amorphous indium-zinc oxide (1:2 In:Zn), O atom (bonded to 2 In and 2 Zn; 2.98 Å from the defect) at interstitial H (charge +1; as a hydroxyl; nearest metals Zn at 2.4 Å, Zn at 2.6 Å, Zn at 2.6 Å, In at 2.7 Å and In at 2.8 Å) by LAK on r²SCAN geometries (remark: such values missed their lab check; a learned potential made the glass) → ¹⁷O C_Q 3.25 MHz
amorphous indium-gallium oxide (1:1 In:Ga), O atom (bonded to 2 In and 1 Ga; 2.91 Å from the defect) at an O vacancy holding two H (charge 0; as two H on metals; the missing O was bonded to 1 In and 2 Ga; nearest metals Ga at 1.9 Å, Ga at 2.0 Å, In at 2.2 Å, In at 3.5 Å and Ga at 3.7 Å) by LAK on r²SCAN geometries (remark: such values missed their lab check; a learned potential made the glass) → ¹⁷O C_Q 3.43 MHz
ordered InAs0.25P0.75 [P-43m], N in an interstitial position, chemically ordered alloy by r²SCAN+rVV10 (remark: this charge state isn't settled) → Bader charge on N for defect charge state q = +1 -1.66 e
MoN [Pnma], solute W atoms, Δμ_i ≤ 0 and vacancy E_f ≥ 0 as the only bounds on the rich limits, no limits from other compounds by PBEsol on r²SCAN geometries (remark: the same calculation in r2SCAN missed its lab check; the perfect host can distort, which makes this less sure; this route is in doubt) → equilibrium activation energy for diffusion by the Mo vacancy mechanism, relative to its most stable site (Mo-rich limit) 4.05 eV, activation energy for Mo-vacancy-mediated diffusion at equilibrium under N-rich conditions, referenced to the most stable site 2.98 eV
B2NbNi [Pnma], DFT-r2SCAN optimised structure, b_0 < a_0 < c_0 by LAK + Boltzmann transport with a constant mean free path (remark: the same calculation in r2SCAN missed its lab check; so anisotropic that a polycrystal's value can lie far from the mean) → 1/(e·abs(mean R_H)) at 295 K 2.73 ×10²² cm⁻³, μ_H(295 K) per nm of mean free path 1.01 cm²/(V s)
gaseous PbO, name: lead monoxide by binary-encounter-Bethe (BEB) theory on Hartree-Fock orbitals with an ωB97M-V threshold (remark: not checked against measurements; its ionization threshold is unsure; too low, as an outer core shell is left out) → maximum total electron ionization cross section σ_max 5.93 Å², energy of the electron-impact ionisation cross-section maximum 66 eV
a-InGaZnO4 (cooling rate 3 K/ps), Ga atom (bonded to 5 O; 3.44 Å from the defect) at an O vacancy (charge 0; the missing O was bonded to 1 In and 2 Ga; nearest metals Ga at 1.7 Å, In at 1.9 Å, Ga at 2.4 Å, In at 3.3 Å and Ga at 3.4 Å) by r2SCAN meta-GGA (remark: not checked against measurements; a learned potential made the glass; with the core hole its sign may differ) → initial-state Ga 1s binding energy relative to the average for gallium in the defect-free film 0.15 eV, Ga 1s binding energy shift in the initial-state approximation, relative to the same atom without the defect 0.17 eV
(100)-(2×1) Si0.5Ge0.5 with one F on each dimer atom, etch step (*Si)2GeF2 + H(g) → (*Si)GeHF2 + *Si• (H• breaking the Ge-Si back bond, from the Ge side; once the site has reacted with 1 F2), one Ge at the site coordinated before the step to F at 1.72 and 1.77 Å and Si at 2.39 and 2.40 Å, 1.22 nm² simulation cell by r²SCAN+rVV10 (remark: not checked against measurements; one random arrangement of the alloy) → energy of reaction, separated reactants to product -1.22 eV
reaction Ni(CH2CHCH2)Cp(g) + 6 SiH2Cl2(g) → NiSi2(s) + CpH(g) + 4 SiHCl3(g) + CH3CHCH2(g) + 3 H2(g) by r²SCAN+rVV10//rev-vdW-DF2 (remark: this method missed its lab check, putting depositions too far uphill) → ΔE_el for the reaction -2.58 eV, ΔG_rxn (200 °C, each gas at 1 bar) -3.44 eV, ΔG_rxn (300 °C, each gas at 1 bar) -3.62 eV, ΔG_rxn (400 °C, each gas at 1 bar) -3.80 eV
BPSG oxide with atomic ratios B/Si = 3/14 and P/Si = 2/14 (simulation cell Si28B6P4O75), reaction Si-O + H2 → Si-H + H-O of one molecule with one Si-O bond, representative scissile bond of 1.62 Å, attacked Si center 4-fold coordinated by O, departing O 2-fold by Si with a bond angle of 143° by PBE0-D3(BJ) on r²SCAN+rVV10 geometries (remark: the glass is a bond-switching model) → calculated supercell bandgap at the Γ point prior to insertion of the molecule 7.73 eV, calculated supercell band gap at Γ with the unreacted molecule nearby 7.80 eV, calculated band gap E_g of the simulation cell (Γ point, product) 7.76 eV
decomposition of surface-bound BH2Cl to surface-bound BH2 and chlorine adatom on Mo(321) by r²SCAN+rVV10//rev-vdW-DF2 (remark: not checked against measurements) → reaction energy with each species adsorbed separately -1.68 eV
wurtzite AlN with Ti on 2.08% of the cation sites and C on 2.08% of the anion sites, stress-free, one quasi-random Al47TiCN47 cell by DFT-LDA (remark: the same calculation in r2SCAN+rVV10 missed its lab check) → ε_∞ perpendicular to c 4.56, ε_∞ parallel to c 4.87
Hf0.5Zr0.5O2 in the monoclinic P21/c phase with cation-site fractions of 6.25% La and 3.12% Si and a compensating O-site vacancy fraction of 1.56%, zero stress, one Zr15Hf14La2SiO63 special quasirandom structure (SQS) by DFT-LDA → direction-averaged clamped-strain static permittivity 20.6, smallest eigenvalue of the static ε_r tensor at zero strain change 16.5, middle principal static relative permittivity at fixed strain 20.6, highest principal static k value at fixed strain 24.8
gaseous BF3(SMe2), name: (dimethyl sulfide)trifluoroboron by B2GP-PLYP-D3(BJ)//ωB97X-D3(BJ) (remark: not checked against measurements) → vertical ionization energy 10.50 eV, ionization energy (adiabatic, cation in loosely held pieces) 8.74 eV, AEA (anion consists of loosely bound fragments) 0.37 eV, vertical detachment energy (VDE) of the anion as a loosely bound fragment complex 3.99 eV
amorphous indium-zinc oxide (2:1 In:Zn), O atom (bonded to 3 In and 1 Zn at 1.99 to 2.37 Å), quenched sample no. 1, free of defects by r2SCAN meta-GGA (remark: such values missed their lab check; a learned potential made the glass) → ¹⁷O C_Q -1.76 MHz, asymmetry parameter of the nuclear quadrupole interaction 0.35
In-Ga-Zn oxide (amorphous, 1:3:2 metal atomic ratio), In atom (bonded to 5 O at 2.06 to 2.31 Å), quenched sample no. 4, free of defects by r2SCAN meta-GGA (remark: such values missed their lab check, which had only other elements; a learned potential made the glass; the sign means little, as η is near 1) → QCC C_Q for In-115 -180 MHz, asymmetry parameter of the nuclear quadrupole interaction 0.92
single Sn atom on Se-deficient freestanding monolayer GaSe, one Se atom removed from the top surface, at its adsorption site for approach from above, sheet supercell of 63 atoms by r²SCAN+rVV10 → absolute HOMO level on the vacuum scale, atom side -5.53 eV, LUMO energy relative to the vacuum level on the atom's side -4.72 eV
Si44N62H26 supercell representing amorphous SiN:H with 20 at% H, one HF molecule by transition-state theory on PBE0-D3(BJ) on r²SCAN+rVV10 geometries (remark: not checked against measurements; the glass is a bond-switching model; for the intact gas, which may also react with the glass; may be too low, as a cell with no path isn't counted; uncertain by an order of magnitude or more; a real film may be far more permeable; in some cells one of the path's saddles is unconfirmed, so the barrier may be too low) → common logarithm of the infinite-dilution permeability in mol m⁻¹ s⁻¹ Pa⁻¹ at T = 200 °C (median of 3 supercells) -18.6, common logarithm of the infinite-dilution permeability in mol m⁻¹ s⁻¹ Pa⁻¹ at T = 400 °C (median of 3 supercells) -17.7
dissociation of SiCl3OCH(CH2N(CH3)2)(CH3)* into SiCl2OCH(CH2N(CH3)2)(CH3)* and Cl* on Ni/Si-terminated NiSi(111) by harmonic transition-state theory on RPBE//rev-vdW-DF2 (remark: it probably has a faster way to split) → log10 of the backward rate constant in site⁻¹ s⁻¹ at 300 °C and unit coverages -5.6, log10 of the reactive sticking probability at 300 °C -19.2
amorphous indium-zinc oxide (5:1 In:Zn), 10 non-hydroxyl O atoms (those within 4 Å of the defect) at interstitial H (charge -1; as a hydroxyl; nearest metals Zn at 2.5 Å, In at 2.6 Å, In at 2.8 Å, In at 2.9 Å and In at 2.9 Å) by r2SCAN meta-GGA (remark: not checked against measurements; a learned potential made the glass; it may ionize in a larger cell; metals trap two of the electrons, and in HSE06 such forms are almost never as stable as charge +1; includes a lasting rearrangement of the glass; without the cell's charged background, about 0.2 eV higher per unit of positive charge) → average initial-state O 1s core-level binding energy shift relative to the same atoms in the defect-free structure -0.13 eV
CH3CO(ads) → CH3(ads) + CO(ads) on Ir(211) by r²SCAN+rVV10//rev-vdW-DF2 (remark: the same calculation in rev-vdW-DF2 missed its lab check) → forward barrier E_a,fwd, referenced to the adsorbed reactant 0.89 eV
amorphous HfO2 with 6.7 OH per nm², reaction O-H* + HfCp(OMe)3 → O-Hf(OMe)3* + CpH (HfCp(OMe)3 = (cyclopentadienyl)trimethoxohafnium) at a full inhibitor layer of bis(dimethylamino)dimethylsilane (bound by SiMe2(NMe2)2 + H* → SiC4H12N* + C2H7N; 1.7 per nm²), 1.19 nm² cell, gas at 10 Pa by transition-state theory on r²SCAN+rVV10 (remark: not checked against measurements; one patch of a glass that a learned potential made; with estimated vibrations) → log10 of the forward prefactor in s⁻¹ at 250 °C, with the adsorbed state as the initial state 6.7, log10[k(250 °C)/s⁻¹] for the adsorbed precursor state reacting -1.6
the gas-phase oxidative addition W(CO)5 + SiH2Cl2 → W(SiH2Cl)Cl(CO)5 by ωB97X-D3(BJ) → first reactant's Hirshfeld charge on tungsten 0.13 e, bond distance d(Si–Cl) (reactant 2, reacting bond) 2.04 Å, MBO(Si–Cl) for the reacting bond in the second reactant 1.18, charge on the silicon centre in the second reactant by Hirshfeld partitioning 0.35 e
interstitial N at the coincidence interface of tetragonal MoSi2(110) with Ti(0001), area per solute 0.71 nm², surface cell ratio 4:9, relative rotation 0.1°, residual Ti strain 2.8% / 2.5% by DFT (PBEsol) (remark: not checked against measurements; an idealized interface, with no sites tried inside the Ti) → segregation energy of the most favorable segregation site, with respect to an interstitial site in bulk MoSi2 (negative for binding) -5.47 eV